Calculated properties

amorphous indium-zinc oxide (5:1 In:Zn), Zn atom (bonded to 4 O; 3.37 Å from the defect) at interstitial H (charge -1; as a hydroxyl; nearest metals In at 2.6 Å, In at 3.0 Å, In at 3.0 Å, In at 3.3 Å and In at 3.3 Å) by HSE06 on r²SCAN geometries (remark: such values missed their lab check; a learned potential made the glass; the structure isn't a minimum in HSE06; it may ionize in a larger cell; metals trap two of the electrons, and in HSE06 such forms are almost never as stable as charge +1; includes a lasting rearrangement of the glass) => quadrupole coupling C_Q of ⁶⁷Zn -22.8 MHz
amorphous indium-zinc oxide (1:5 In:Zn), Zn atom (bonded to 4 O at 1.94 to 2.03 Å) (the 2nd highest in coupling of 3 such), quenched sample no. 6, free of defects by r²SCAN with semicore states (remark: such values missed their lab check; a learned potential made the glass) => quadrupole coupling C_Q of ⁶⁷Zn 14.9 MHz
In-Ga-Zn oxide (amorphous, 1:3:6 metal atomic ratio), Zn atom (bonded to 4 O; to 5 O without the defect; 2.27 Å from the defect) at an O vacancy (charge +2; the missing O was bonded to 1 In, 1 Ga and 2 Zn; nearest metals Ga at 2.2 Å, Zn at 2.2 Å, Zn at 2.3 Å, In at 2.5 Å and Zn at 2.9 Å) by r²SCAN (remark: such values missed their lab check; a learned potential made the glass) => quadrupole coupling C_Q of ⁶⁷Zn 33.9 MHz, field-gradient asymmetry η 0.21
In-Ga-Zn oxide (amorphous, 2:1:2 metal atomic ratio), Zn atom (neighbours O at 1.92, 1.96, 2.04 and 2.04 Å; nearest metal Ga at 2.89 Å; 2.39 Å from the defect) at an O vacancy (charge +2; the missing O was bonded to 2 In, 1 Ga and 1 Zn; nearest metals Ga at 2.1 Å, Zn at 2.4 Å, In at 2.4 Å, In at 2.7 Å and Ga at 3.0 Å) by r²SCAN (remark: such values missed their lab check; a learned potential made the glass; includes a lasting rearrangement of the glass) => quadrupole coupling C_Q of ⁶⁷Zn 25.8 MHz, field-gradient asymmetry η 0.62
amorphous Ga-Zn oxide (Ga:Zn = 1:5), Zn atom (bonded to 4 O; 3.43 Å from the defect) at interstitial H (charge +1; as a hydroxyl; nearest metals Zn at 2.4 Å, Ga at 2.5 Å, Zn at 2.6 Å, Ga at 2.6 Å and Zn at 2.8 Å) by r²SCAN (remark: such values missed their lab check; a learned potential made the glass) => quadrupole coupling C_Q of ⁶⁷Zn -24.5 MHz, field-gradient asymmetry η 0.87
amorphous In-Ga-Zn oxide (In:Ga:Zn = 5:1:3), Zn atom (bonded to 4 O at 1.90 to 2.00 Å), defect-free, quenched sample 6 by r²SCAN with semicore states (remark: such values missed their lab check; a learned potential made the glass) => quadrupole coupling C_Q of ⁶⁷Zn -20.4 MHz
In-Ga-Zn oxide (amorphous, 2:1:3 metal atomic ratio), Zn atom (bonded to 4 O; 3.35 Å from the defect) at an O vacancy holding one H (charge +1; as H on metal; the missing O was bonded to 3 In; nearest metals In at 2.1 Å, In at 2.2 Å, In at 2.6 Å, Ga at 2.7 Å and Ga at 3.2 Å) by LAK on r²SCAN geometries (remark: such values missed their lab check; a learned potential made the glass) => quadrupole coupling C_Q of ⁶⁷Zn 23.1 MHz
amorphous In-Zn oxide (In:Zn = 1:1), Zn atom (bonded to 4 O; 3.81 Å from the defect) at an O vacancy (charge +2; the missing O was bonded to 4 In; nearest metals In at 2.6 Å, In at 2.7 Å, In at 2.7 Å, In at 2.8 Å and Zn at 3.4 Å) by HSE06 on r²SCAN geometries (remark: such values missed their lab check; a learned potential made the glass; includes a lasting rearrangement of the glass) => quadrupole coupling C_Q of ⁶⁷Zn -24.4 MHz
In-Ga-Zn oxide (amorphous, 1:3:2 metal atomic ratio), Zn atom (bonded to 4 O; 3.93 Å from the defect) at an O vacancy holding two H (charge +2; as one H on metal and a hydroxyl; the missing O was bonded to 1 Ga and 3 Zn; nearest metals Zn at 1.8 Å, Zn at 1.9 Å, Ga at 2.2 Å, Zn at 2.9 Å and Ga at 3.3 Å) by r²SCAN (remark: such values missed their lab check; a learned potential made the glass) => quadrupole coupling C_Q of ⁶⁷Zn -6.6 MHz, field-gradient asymmetry η 0.70
amorphous gallium-zinc oxide (5:1 Ga:Zn), Zn atom (bonded to 3 O and 1 H; to 4 O without the defect; 1.73 Å from the defect) at an O vacancy holding two H (charge 0; as two H on metals; the missing O was bonded to 2 Ga and 1 Zn; nearest metals Ga at 1.7 Å, Ga at 1.9 Å, Zn at 2.0 Å, Ga at 3.0 Å and Ga at 3.2 Å) by HSE06 on r²SCAN geometries (remark: such values missed their lab check; a learned potential made the glass) => quadrupole coupling C_Q of ⁶⁷Zn 24.9 MHz
amorphous In-Ga-Zn oxide (In:Ga:Zn = 1:1:2), Zn atom (bonded to 4 O; 3.52 Å from the defect) at an O vacancy holding two H (charge +2; as one H on metal and a hydroxyl; the missing O was bonded to 1 In, 1 Ga and 2 Zn; nearest metals Zn at 2.0 Å, Zn at 2.0 Å, In at 2.2 Å, Ga at 2.4 Å and Zn at 3.4 Å) by LAK on r²SCAN geometries (remark: such values missed their lab check; a learned potential made the glass) => quadrupole coupling C_Q of ⁶⁷Zn 18.7 MHz
amorphous In-Zn oxide (In:Zn = 1:2), Zn atom (bonded to 4 O; 3.67 Å from the defect) at an O vacancy holding one H (charge +1; as H on metal; the missing O was bonded to 1 In and 3 Zn; nearest metals Zn at 1.7 Å, Zn at 2.0 Å, Zn at 2.3 Å, In at 2.8 Å and In at 3.1 Å) by HSE06 on r²SCAN geometries (remark: such values missed their lab check; a learned potential made the glass; includes a lasting rearrangement of the glass) => quadrupole coupling C_Q of ⁶⁷Zn -14.1 MHz
non-crystalline InGaZnO4 formed by cooling at 3 kelvin per picosecond, Zn atom (bonded to 4 O; 3.30 Å from the defect) at an O vacancy with one H 3.4 Å away (charge -1; as H on metal; the missing O was bonded to 2 Ga and 2 Zn; the metals nearest to the vacant site are Zn at 1.3 Å, Zn at 1.6 Å, Ga at 2.3 Å, In at 2.8 Å and Ga at 3.2 Å) by r²SCAN (remark: such values missed their lab check; a learned potential made the glass; it may ionize in a larger cell; metals trap two of the electrons, and in HSE06 such forms are almost never as stable as charge +1) => quadrupole coupling C_Q of ⁶⁷Zn -14.3 MHz, field-gradient asymmetry η 0.68
In-Ga-Zn oxide (amorphous, 5:1:6 metal atomic ratio), Zn atom (bonded to 4 O; 3.17 Å from the defect) at interstitial H (charge -1; as H on metal; nearest metals In at 1.9 Å, In at 2.1 Å, Zn at 2.7 Å, Zn at 2.9 Å and In at 3.1 Å) by LAK on r²SCAN geometries (remark: such values missed their lab check; a learned potential made the glass; usually not the lowest form at this charge) => quadrupole coupling C_Q of ⁶⁷Zn 19.3 MHz
amorphous gallium-zinc oxide (1:1 Ga:Zn), Zn atom (bonded to 4 O; 3.42 Å from the defect) at interstitial H (charge -1; as H on metal; nearest metals Zn at 1.6 Å, Zn at 1.8 Å, Ga at 2.9 Å, Zn at 3.2 Å and Zn at 3.3 Å) by LAK on r²SCAN geometries (remark: such values missed their lab check; a learned potential made the glass; usually not the lowest form at this charge; the sign means little, as η is near 1) => quadrupole coupling C_Q of ⁶⁷Zn 32.6 MHz
amorphous In-Ga-Zn oxide (In:Ga:Zn = 3:2:1), Zn atom (bonded to 4 O; 2.29 Å from the defect) at interstitial H (charge -1; as H on metal; nearest metals In at 1.9 Å, In at 1.9 Å, Zn at 2.3 Å, In at 2.7 Å and Ga at 3.3 Å) by r²SCAN (remark: such values missed their lab check; a learned potential made the glass; usually not the lowest form at this charge; the sign means little, as η is near 1) => quadrupole coupling C_Q of ⁶⁷Zn -25.1 MHz, field-gradient asymmetry η 0.97
In-Ga-Zn oxide (amorphous, 2:1:1 metal atomic ratio), Zn atom (bonded to 4 O; 3.29 Å from the defect) at an O vacancy with one H 2.3 Å away (charge -1; as H on metal; the missing O was bonded to 1 In and 2 Ga; the metals nearest to the vacant site are Ga at 1.7 Å, In at 1.7 Å, Ga at 2.2 Å, Zn at 3.2 Å and In at 3.2 Å) by r²SCAN (remark: such values missed their lab check; a learned potential made the glass; it may ionize in a larger cell; metals trap two of the electrons, and in HSE06 such forms are almost never as stable as charge +1) => quadrupole coupling C_Q of ⁶⁷Zn -22.7 MHz, field-gradient asymmetry η 0.44
amorphous indium-zinc oxide (1:3 In:Zn), Zn atom (neighbours O at 1.93, 1.99 and 1.99 Å; H at 1.66 Å; nearest metal Zn at 2.82 Å; 1.66 Å from the defect) at an O vacancy holding one H (charge -1; as H on metal; the missing O was bonded to 1 In and 3 Zn; nearest metals In at 1.5 Å, Zn at 1.8 Å, Zn at 1.9 Å, Zn at 2.2 Å and In at 3.3 Å) by LAK on r²SCAN geometries (remark: such values missed their lab check; a learned potential made the glass; it may ionize in a larger cell; metals trap two of the electrons, and in HSE06 such forms are almost never as stable as charge +1; the sign means little, as η is near 1) => quadrupole coupling C_Q of ⁶⁷Zn -19.3 MHz, field-gradient asymmetry η 0.93
In-Ga-Zn oxide (amorphous, 3:1:2 metal atomic ratio), Zn atom (bonded to 4 O; 4.00 Å from the defect) at an O vacancy holding one H (charge -1; as H on metal; the missing O was bonded to 1 In, 1 Ga and 2 Zn; nearest metals Ga at 2.0 Å, Zn at 2.1 Å, Zn at 2.1 Å, In at 2.5 Å and Ga at 3.3 Å) by r²SCAN (remark: such values missed their lab check; a learned potential made the glass; it may ionize in a larger cell; metals trap two of the electrons, and in HSE06 such forms are almost never as stable as charge +1) => quadrupole coupling C_Q of ⁶⁷Zn 21.8 MHz, field-gradient asymmetry η 0.52
amorphous indium-zinc oxide (2:1 In:Zn), Zn atom (bonded to 5 O; 3.99 Å from the defect) at an O vacancy (charge 0; the missing O was bonded to 3 In; nearest metals In at 1.6 Å, In at 2.0 Å, In at 2.4 Å, Zn at 3.1 Å and In at 3.5 Å) by LAK on r²SCAN geometries (remark: such values missed their lab check; a learned potential made the glass) => quadrupole coupling C_Q of ⁶⁷Zn -15.9 MHz
amorphous In-Ga-Zn oxide (In:Ga:Zn = 2:3:1), Zn atom (bonded to 4 O; 3.90 Å from the defect) at interstitial H (charge -1; as a hydroxyl; nearest metals Ga at 2.4 Å, Ga at 2.5 Å, In at 2.6 Å, Ga at 2.8 Å and In at 3.2 Å) by LAK on r²SCAN geometries (remark: such values missed their lab check; a learned potential made the glass; the structure isn't a minimum in HSE06; metals trap two of the electrons, and in HSE06 such forms are almost never as stable as charge +1; the sign means little, as η is near 1) => quadrupole coupling C_Q of ⁶⁷Zn 8.1 MHz
amorphous In-Ga-Zn oxide (In:Ga:Zn = 10:1:1), Zn atom (bonded to 4 O; 3.71 Å from the defect) at an O vacancy (charge 0; the missing O was bonded to 2 In and 1 Ga; nearest metals In at 1.7 Å, Ga at 1.8 Å, In at 2.6 Å, Zn at 3.7 Å and Ga at 3.8 Å) by r²SCAN (remark: such values missed their lab check; a learned potential made the glass) => quadrupole coupling C_Q of ⁶⁷Zn -24.8 MHz, field-gradient asymmetry η 0.51
In-Ga-Zn oxide (amorphous, 1:2:1 metal atomic ratio), Zn atom (bonded to 4 O; 3.25 Å from the defect) at an O vacancy (charge +2; the missing O was bonded to 1 In and 2 Ga; nearest metals Ga at 2.0 Å, In at 2.4 Å, Ga at 3.0 Å, Ga at 3.1 Å and Ga at 3.2 Å) by LAK on r²SCAN geometries (remark: such values missed their lab check; a learned potential made the glass) => quadrupole coupling C_Q of ⁶⁷Zn -35.0 MHz
In-Ga-Zn oxide (amorphous, 3:1:1 metal atomic ratio), Zn atom (bonded to 4 O; 3.23 Å from the defect) at interstitial H (charge +1; as a hydroxyl; nearest metals In at 2.6 Å, In at 2.6 Å, In at 2.6 Å, Ga at 2.7 Å and In at 2.8 Å) by LAK on r²SCAN geometries (remark: such values missed their lab check; a learned potential made the glass; includes a lasting rearrangement of the glass) => quadrupole coupling C_Q of ⁶⁷Zn 9.7 MHz
amorphous gallium-zinc oxide (2:1 Ga:Zn), Zn atom (with a share of the trapped electrons; neighbours O at 1.99 and 2.04 Å; nearest metal Zn at 2.38 Å; 2.75 Å from the defect) at interstitial H (charge -1; as a hydroxyl; nearest metals Ga at 2.4 Å, Zn at 2.6 Å, Zn at 2.7 Å, Zn at 3.1 Å and Ga at 3.2 Å) by r²SCAN (remark: such values missed their lab check; a learned potential made the glass; metals trap two of the electrons) => quadrupole coupling C_Q of ⁶⁷Zn 37.7 MHz, field-gradient asymmetry η 0.39
In-Ga-Zn oxide (amorphous, 1:4:1 metal atomic ratio), Zn atom (bonded to 4 O at 1.92 to 2.08 Å), quenched sample no. 6, free of defects by LAK on r²SCAN geometries (remark: such values missed their lab check; a learned potential made the glass) => quadrupole coupling C_Q of ⁶⁷Zn -23.5 MHz
amorphous gallium-zinc oxide (1:2 Ga:Zn), Zn atom (with a share of the trapped electrons; neighbours O at 1.96, 1.99 and 2.07 Å; nearest metal Ga at 2.55 Å; 1.65 Å from the defect) at an O vacancy (charge 0; the missing O was bonded to 1 Ga and 3 Zn; nearest metals Ga at 1.4 Å, Zn at 1.6 Å, Zn at 2.2 Å, Zn at 2.3 Å and Zn at 3.2 Å) by LAK on r²SCAN geometries (remark: such values missed their lab check; a learned potential made the glass) => quadrupole coupling C_Q of ⁶⁷Zn 9.7 MHz, field-gradient asymmetry η 0.53
In-Ga-Zn oxide (amorphous, 4:1:1 metal atomic ratio), Zn atom (bonded to 4 O; 3.98 Å from the defect) at an O vacancy with one H 2.9 Å away (charge -1; as H on metal; the missing O was bonded to 3 In and 1 Zn; the metals nearest to the vacant site are In at 1.9 Å, In at 2.1 Å, Zn at 2.2 Å, In at 2.2 Å and In at 3.6 Å) by HSE06 on r²SCAN geometries (remark: such values missed their lab check; a learned potential made the glass; it may ionize in a larger cell; metals trap two of the electrons, and in HSE06 such forms are almost never as stable as charge +1) => quadrupole coupling C_Q of ⁶⁷Zn -16.2 MHz